crystal & symmetry & functional & E_f [eV atom⁻¹] \\
\hline
Cs2Be17FeHf18Te18 & C2 & r²SCAN+rVV10 & -0.65 \\
Sc2CoAl3 & P63/mmc, no. 194 & r²SCAN & -0.54 \\
Ru2Ir3B3 & P3m1, no. 156 & r²SCAN & -0.19 \\
Ca2Mo3As3 & P-6m2, no. 187 & r²SCAN & -0.75 \\